{"formula": "adsorbate-free Ru(0001)", "case": "band of the N-H stretch of NH bonded to C and Ru (one mode per cell) at the reacting site after the step aniline → NHPh* + H* (aniline dissociates at a bond to H), 1.0 nm² surface cell", "xc": "rev-vdW-DF2", "remark": "such values missed their lab check in r2SCAN+rVV10; the product may have lower forms", "harmonic frequency [cm⁻¹]": 3293}
{"formula": "amorphous SiO2 with a surface OH density of 4.1 nm⁻²", "case": "band of the torsion of OH bonded to Si (one mode per cell) at the reacting site after the step O-H* + SiH3(NiPr2) → O-SiH3* + HNiPr2, 1.5 nm² surface cell", "xc": "DFT (PBEsol)", "remark": "such values missed their lab check in r2SCAN+rVV10; one small patch, and a learned potential made the glass; the product may have lower forms; less sure, as it couples to atoms that were held", "harmonic frequency [cm⁻¹]": 586}